Computed values

Task: estimate the ωB97M-V//r2SCAN+rVV10 result for the reaction SnBr3* + F* + SiBr4(g) → SnBr4* + SiFBr3(g) at a top Sn atom (originally bonded to 6 F) on SnF4(001) (1.65 nm² cell) (remark: not checked against measurements; a state may be metastable).
Answer: reaction energy for uptake of the ligand -0.54 eV

Task: estimate the RPBE//r2SCAN+rVV10 result for the reaction Si(OiPr)3* + iPrOH(g) → Si(OiPr)4* + H* (on O) at a top Si atom (originally bonded to 4 O) on amorphous SiO2 bearing 1.4 free OH groups per nm² (1.45 nm² supercell) (remark: not checked against measurements; a state may be metastable; another Si also takes a fifth neighbour, which the equation doesn't show; one patch of a glass that a learned potential made; the site is in a strained three-membered ring; the surface is metastable, as it has a lower form).
Answer: reaction energy for uptake of the ligand 0.30 eV

Q: What does HSE06-D3(BJ)//r2SCAN+rVV10 give for the reaction Zr* + F* + Hacac(g) → Zr(acac)* + HF(g) at a top Zr atom (originally bonded to 6 F; already out on the surface, 6.4 Å from its lattice site) on fluorinated (-111)-oriented slab of monoclinic ZrO2 with 18.0 × 10¹⁴ fluorine atoms per cm² (with surface reconstruction, 1.33 nm² surface cell) (remark: not checked against measurements; includes a rearrangement of the surface; the surface has many rebuilt forms, and lower ones may exist; the surface is metastable, as it has a lower form)?
A: The reaction energy for uptake of the ligand is -1.02 eV.

Task: estimate the HSE06-D3(BJ)//r2SCAN+rVV10 result for the reaction ZrI* + F* + HI(g) → ZrI2* + HF(g) at a top Zr atom (originally bonded to 6 F) on beta-ZrF4 (-111) (1.80 nm² supercell) (remark: not checked against measurements).
Answer: reaction energy for uptake of the ligand 0.54 eV

Task: estimate the ωB97M-V//r2SCAN+rVV10 result for the reaction Hf(C2H5)3* + F* + C2H6(g) → Hf(C2H5)4* + HF(g) at a top Hf atom (originally bonded to 6 F) on amorphous-phase HfOF2 (1.39 nm² supercell) (remark: not checked against measurements; one site of one small amorphous model).
Answer: reaction energy for uptake of the ligand 2.96 eV

Task: estimate the ωB97M-V//r2SCAN+rVV10 result for the reaction Cd* + F* + HNMe2(g) → Cd(NMe2)* + HF(g) at a top Cd atom (originally bonded to 7 F) on CdF2(111) (1.50 nm² supercell) (remark: not checked against measurements; a state may be metastable).
Answer: reaction energy for uptake of the ligand 1.04 eV

Q: What does HSE06-D3(BJ)//r2SCAN+rVV10 give for the reaction MnI* + Cl* + HI(g) → MnI2* + HCl(g) at a top Mn atom (originally bonded to 5 Cl) on MnCl2(10-14) (1.58 nm² cell) (remark: not checked against measurements)?
A: The reaction energy for uptake of the ligand is -0.24 eV.

Task: estimate the rev-vdW-DF2//r2SCAN+rVV10 result for the reaction Al(THF)* + THF(g) → Al(THF)2* at the added Al atom (originally bonded to 5 F) on α-AlF3(01-12) with one added AlF3 unit (1.92 nm² cell) (remark: not checked against measurements; a state may be metastable).
Answer: reaction energy for uptake of the ligand -1.50 eV

Task: estimate the r2SCAN+rVV10 result for the reaction AlBr* + F* + HBr(g) → AlBr2* + HF(g) at a top Al atom (originally bonded to 3 F and 3 O) on (0001) surface of fluorinated α-Al2O3, 10.2 F atoms/nm² (with surface reconstruction, 1.37 nm² surface cell) (remark: not checked against measurements; the surface has many rebuilt forms, and lower ones may exist).
Answer: reaction energy for uptake of the ligand 0.51 eV

Task: estimate the ωB97M-V//r2SCAN+rVV10 result for the reaction GaBr2* + F* + SiBr4(g) → GaBr3* + SiFBr3(g) at a top Ga atom (originally bonded to 5 F) on fivefold site on the (01-12) surface of GaF3 (2.01 nm² supercell) (remark: not checked against measurements; a state may be metastable).
Answer: reaction energy for uptake of the ligand 0.25 eV

Task: estimate the HSE06-D3(BJ)//r2SCAN+rVV10 result for the reaction Fe* + F* + HBr(g) → FeBr* + HF(g) at a top Fe atom (originally bonded to 5 F) on fivefold site on the (01-12) surface of FeF3 (1.33 nm² supercell) (remark: not checked against measurements; a state may be metastable).
Answer: reaction energy for uptake of the ligand -0.19 eV

Task: estimate the HSE06-D3(BJ)//r2SCAN+rVV10 result for the reaction Sc(C2H5)* + F* + C2H6(g) → Sc(C2H5)2* + HF(g) at a top Sc atom (originally bonded to 5 F) on fivefold site on the (100) surface of ScF3 (1.62 nm² supercell) (remark: not checked against measurements; includes a rearrangement of the surface).
Answer: reaction energy for uptake of the ligand 2.60 eV

Q: What does rev-vdW-DF2//r2SCAN+rVV10 give for the reaction Zn(dmae)* + Hdmae(g) → Zn(dmae)2* + H* (on O) (dmae = 2-dimethylaminoethoxide) at a top Zn atom (originally bonded to 3 O) on clean wurtzite ZnO(10-10) surface (1.34 nm² supercell) (remark: not checked against measurements; crowded by its periodic images)?
A: The reaction energy for uptake of the ligand is -2.01 eV.

Task: estimate the ωB97M-V//r2SCAN+rVV10 result for the reaction YCl2* + F* + SiCl4(g) → YCl3* + SiFCl3(g) at the added Y atom (originally bonded to 6 F) on YF3(010) plus one YF3 unit (1.66 nm² supercell) (remark: not checked against measurements; a state may be metastable).
Answer: reaction energy for uptake of the ligand -0.31 eV